optB88-vdW//r2SCAN+rVV10 run on clean (111) facet of Cu, reaction [C2H5S]* + Hf(NMe2)4 → NMe2* + [C2H5S]Hf(NMe2)3 (Hf(NMe2)4 = tetrakis(dimethylamido)hafnium) at a full inhibitor layer of ethanethiol (bound by EtSH → C2H5S* + ½ H2; 6.1 per nm²), 1.48 nm² surface unit cell (remark: not checked against measurements; a higher saddle may lie on the way; a surface atom is drawn up, over an unknown barrier; an inhibitor lifts off the surface, over an unknown barrier; from a constrained structure, not a true saddle; includes a rearrangement of the surface; the top may be a constrained point on the way into the layer) finished: energy of the transition state with respect to the separated reactants = 1.67 eV
r2SCAN+rVV10 run on bare W(110), reaction [C5H14NSi]* + Mo(NtBu)2(NMe2)2 → NMe2* + [C5H14NSi]Mo(NtBu)2(NMe2)* (Mo(NtBu)2(NMe2)2 = bis(tert-butylimido)bis(dimethylamido)molybdenum) at a full inhibitor layer of (dimethylamino)trimethylsilane (bound by SiMe3(NMe2) → SiC5H14N* + ½ H2; 2.0 per nm²), 1.48 nm² cell (remark: not checked against measurements) finished: energy of the transition state with respect to the separated reactants = 1.51 eV, E_a from the adsorbed state = 2.21 eV, reaction energy before product desorption, relative to the separated reactants = 0.08 eV
optB88-vdW//r2SCAN+rVV10 run on clean TiN(100) surface, reaction [C4H7O]* + HfCl4 → Cl* + [C4H7O]HfCl3* at a full inhibitor layer of butanal (bound by butanal → C4H7O* + ½ H2; 5.6 per nm²), less one molecule per cell,, 1.78 nm² surface unit cell (remark: not checked against measurements; from a constrained structure, not a true saddle; the top may be a constrained point on the way into the layer) finished: energy of the transition state with respect to the separated reactants = -0.39 eV
optB88-vdW//r2SCAN+rVV10 run on amorphous SiO2 with 4.1 OH/nm², reaction [C5H12O2Si]H* + RuO4 → [C5H12O2Si]ORuO2(OH)* at a full inhibitor layer of trimethoxy(propyl)silane (bound by Si(nPr)(OMe)3 + H* → SiC5H13O2* + CH4O; 2.8 per nm²), less one molecule per cell,, 1.45 nm² surface unit cell (remark: not checked against measurements; one patch of a glass that a learned potential made; the slab has a lower form) finished: energy of the transition state with respect to the separated reactants = 0.23 eV, E_a from the adsorbed state = 1.00 eV, reaction energy before product desorption, relative to the separated reactants = -1.52 eV
r2SCAN+rVV10 run on hydroxylated ZrO2(-111) in the monoclinic phase, with 4.5 bridging OH/nm², reaction O-H* + MoCl5 → O-MoCl4* + HCl at a full inhibitor layer of (dimethylamino)trimethylsilane (bound by SiMe3(NMe2) + H* → SiC3H9* + C2H7N; 3.0 per nm²), less one molecule per cell,, 1.33 nm² surface unit cell (remark: not checked against measurements; from a constrained structure, not a true saddle) finished: energy of the transition state with respect to the separated reactants = -1.59 eV, E_a from the adsorbed state = 0.37 eV, change in transition-state energy on inhibition, inhibited minus uninhibited, most favourable site on each surface = 0.50 eV
optB88-vdW//r2SCAN+rVV10 run on bare Ru(0001), reaction [C5H7O2]* + Ru(C6H6)(chd) → [C5H7O2]Ru(C6H6)* + chd (Ru(C6H6)(chd) = (benzene)(1,3-cyclohexadiene)ruthenium) at a full inhibitor layer of acetylacetone (enol) (bound by Hacac → C5H7O2* + ½ H2; 2.5 per nm²), 1.57 nm² cell (remark: not checked against measurements; from a constrained structure, not a true saddle) finished: energy of the transition state with respect to the separated reactants = 1.93 eV, E_a from the adsorbed state = 2.95 eV
rev-vdW-DF2 on r2SCAN+rVV10 geometries run on amorphous silicon oxycarbide with 9% C and no H (modelled as Si42C10O64), reaction Si-C + H2O → Si-OH + H-C of one molecule with one Si-C bond, at one 1.87 Å bond picked as typical, with the attacked Si bonded to 2 O and 2 C, and the leaving C to 4 Si at angles of 101°, 105° and 127° to the bond (remark: barely checked against measurements; the glass is a bond-switching model; probably about 0.2 eV too low, to judge by coupled cluster on molecules) finished: saddle-point energy (isolated molecule + pristine glass taken as zero) = 2.27 eV, activation barrier ΔE‡ referenced to the molecule's most stable precursor state at the bond = 2.10 eV
ωB97M-V//r2SCAN+rVV10 run on amorphous Si3N4 surface with 4.3 NH2 nm⁻² and 4.3 NH nm⁻², reaction [C2H3O2]* + HfCl4 → Cl* + [C2H3O2]HfCl3 at a full inhibitor layer of acetic acid (bound by AcOH + NH2* → C2H3O2* + NH3; 4.3 per nm²), 1.16 nm² surface unit cell (remark: not checked against measurements; its edge-sharing tetrahedra may be unusually reactive; one patch of a glass that a learned potential made; the slab has a lower form) finished: energy of the transition state with respect to the separated reactants = 0.88 eV, E_a from the adsorbed state = 2.83 eV, reaction energy before product desorption, relative to the separated reactants = -0.65 eV, overall reaction energy, separated reactants to separated products = 0.21 eV
HSE06-D3(BJ)//r2SCAN+rVV10 run on Cu2O(100) with a bridging OH density of 5.6 nm⁻², as a model of the native oxide on Cu, reaction Ru(cymene)(chd) → C16H21Ru* + H* (by C-H scission; Ru(cymene)(chd) = (1,3-cyclohexadiene)(p-cymene)ruthenium), 1.43 nm² surface unit cell (remark: r2SCAN+rVV10 missed its lab check on barriers; a lower path may exist) finished: energy of the transition state with respect to the separated reactants = 0.29 eV
r2SCAN on r2SCAN+rVV10 geometries run on a-Si:H with 10 at.% H (H12Si108 model), reaction Si-Si + H2O → Si-OH + H-Si of one molecule with one Si-Si bond, at one 2.43 Å bond picked for a low transition state and for a low product, with the attacked Si bonded to 4 Si, and the leaving Si to 4 Si at angles of 62°, 91° and 119° to the bond (remark: barely checked against measurements; a learned potential made the glass; some cells of the glass have a lower form; probably about 0.2 eV too low, to judge by coupled cluster on molecules; the highest of 2 saddles) finished: saddle-point energy (isolated molecule + pristine glass taken as zero) = 0.88 eV
rev-vdW-DF2//r2SCAN+rVV10 run on wurtzite CoO(0001) with 5.7 bridging OH per nm² (a model of native cobalt oxide), reaction [C2H3O2]* + Hf(NMe2)4 → NMe2* + [C2H3O2]Hf(NMe2)3* (Hf(NMe2)4 = tetrakis(dimethylamido)hafnium) at a full inhibitor layer of acetic acid (bound by AcOH + OH* → C2H3O2* + H2O; 5.7 per nm²), 1.40 nm² surface unit cell (remark: not checked against measurements; an unconfirmed saddle; this method nearly closes the oxide's gap) finished: energy of the transition state with respect to the separated reactants = 1.26 eV, E_a from the adsorbed state = 1.66 eV
r2SCAN+rVV10 run on amorphous HfO2 with 6.7 OH/nm², reaction O-H* + HfCl4 → O-HfCl3* + HCl at a full inhibitor layer of butanethiol (bound by BuSH + OH* → C4H9S* + H2O; 3.3 per nm²), less one molecule per cell,, 1.19 nm² surface unit cell (remark: not checked against measurements; an unconfirmed saddle; one patch of a glass that a learned potential made) finished: energy of the transition state with respect to the separated reactants = -0.85 eV, E_a from the adsorbed state = 0.86 eV, change in transition-state energy on inhibition, inhibited minus uninhibited, most favourable site on each surface = 0.80 eV
rev-vdW-DF2//r2SCAN+rVV10 run on amorphous Al2O3 with 7.2 OH/nm², reaction O-H* + AlMe2(OiPr) → O-AlMe2* + iPrOH (AlMe2(OiPr) = isopropoxodimethylaluminium) at a full inhibitor layer of (dimethylamino)trimethylsilane (bound by SiMe3(NMe2) + H* → SiC3H9* + C2H7N; 2.7 per nm²), less one molecule per cell,, 1.11 nm² surface unit cell (remark: not checked against measurements; one patch of a glass that a learned potential made; the slab has a lower form) finished: energy of the transition state with respect to the separated reactants = -2.12 eV, E_a from the adsorbed state = 0.02 eV, change in transition-state energy on inhibition, inhibited minus uninhibited, most favourable site on each surface = 0.03 eV, reaction energy before product desorption, relative to the separated reactants = -2.16 eV, overall reaction energy, separated reactants to separated products = -1.45 eV
RPBE//r2SCAN+rVV10 run on clean (110) facet of Mo, reaction GaMe3 → C3H8Ga* + H* (by C-H scission; GaMe3 = trimethylgallium), 1.12 nm² surface unit cell (remark: r2SCAN+rVV10 missed its lab check on barriers) finished: energy of the transition state with respect to the separated reactants = 0.26 eV
PBE0-D3(BJ) on r2SCAN+rVV10 geometries run on amorphous SiOCN (hydrogen content 11 at.%, cell composition Si40O40N18C10H14), reaction Si-C + NH3 → Si-NH2 + H-C of one molecule with one Si-C bond, at a single typical bond 1.86 Å long, where the attacked Si has 2 Si–O, 1 Si–N and 1 Si–C bonds and the leaving C has 2 C–H and 2 C–Si bonds, the reacting one at 109°, 110° and 112° to the others (remark: barely checked against measurements; the glass is a bond-switching model; probably about 0.2 eV too low, to judge by coupled cluster on molecules) finished: saddle-point energy (isolated molecule + pristine glass taken as zero) = 1.98 eV, activation barrier ΔE‡ referenced to the molecule's most stable precursor state at the bond = 2.56 eV
r2SCAN+rVV10 run on clean (0001) facet of Co, reaction Ru(tmm)(CO)3 → C7H5O3Ru* + H* (by C-H scission; Ru(tmm)(CO)3 = tricarbonyl(trimethylenemethane)ruthenium) at a full inhibitor layer of 3-hexyne (bound by hexyne → C6H9* + ½ H2; 3.4 per nm²), 1.47 nm² surface unit cell (remark: not checked against measurements; the top may be a constrained point on the way into the layer) finished: energy of the transition state with respect to the separated reactants = 1.90 eV, change in transition-state energy on inhibition, inhibited minus uninhibited, most favourable site on each surface = 4.29 eV
rev-vdW-DF2//r2SCAN+rVV10 run on amorphous MoO3 slab with a surface OH density of 4.1 per nm², modeling the native oxide on molybdenum, reaction O-H* + Ru(acac)3 → O-Ru(acac)2* + Hacac (Ru(acac)3 = tris(acetylacetonato)ruthenium), 1.46 nm² surface unit cell (remark: r2SCAN+rVV10 missed its lab check on barriers; from a constrained structure, not a true saddle; one patch of a glass that a learned potential made) finished: energy of the transition state with respect to the separated reactants = -0.57 eV
optB88-vdW//r2SCAN+rVV10 run on a-Si2N2O with mixed termination (1.7 NH2 + 3.4 OH + 3.4 NH per nm²), reaction Hf(NMe2)4 → HfC8H24N4(H)* (in which the surface's O-H bond parts, with what it took from the surface in brackets; Hf(NMe2)4 = tetrakis(dimethylamido)hafnium), 1.18 nm² surface unit cell (remark: r2SCAN+rVV10 missed its lab check on barriers; from a constrained structure, not a true saddle; its edge-sharing tetrahedra may be unusually reactive; one patch of a glass that a learned potential made; the slab has a lower form) finished: energy of the transition state with respect to the separated reactants = -1.53 eV
r2SCAN+rVV10 run on disordered RuO2 layer on Ru(0001), with 3.8 OH per nm² (a model of ruthenium's native oxide), reaction O-H* + Hf(NMe2)4 → O-Hf(NMe2)3* + HNMe2 (Hf(NMe2)4 = tetrakis(dimethylamido)hafnium) at a full inhibitor layer of acetic acid (bound by AcOH + OH* → C2H3O2* + H2O; 3.8 per nm²), less one molecule per cell,, 1.57 nm² cell (remark: not checked against measurements; from a constrained structure, not a true saddle; one patch of a glass that a learned potential made; other bonds change too; the reference layer relaxed to a lower form) finished: energy of the transition state with respect to the separated reactants = -2.50 eV, change in transition-state energy on inhibition, inhibited minus uninhibited, most favourable site on each surface = 0.83 eV
optB88-vdW//r2SCAN+rVV10 run on bare Pt(111), reaction [C2H4O]H* + MoO2Cl2 → [C2H4O]MoO2Cl* + HCl at a full inhibitor layer of ethanol (bound by EtOH → C2H5O* + ½ H2; 4.2 per nm²), 1.67 nm² cell (remark: not checked against measurements; an unconfirmed saddle; the reference layer relaxed to a lower form) finished: energy of the transition state with respect to the separated reactants = -0.14 eV, E_a from the adsorbed state = 0.40 eV
r2SCAN+rVV10 run on organosilica glass (SiCOH) with equimolar CH3 and Si (model composition Si22C22O33H66), reaction Si-CH3 + HCl → Si-Cl + CH4 of one molecule with one Si-CH3 bond, minimum over the sampled bonds of this type (remark: barely checked against measurements; the glass is a bond-switching model; probably about 0.2 eV too low, to judge by coupled cluster on molecules) finished: saddle-point energy (isolated molecule + pristine glass taken as zero) = 1.15 eV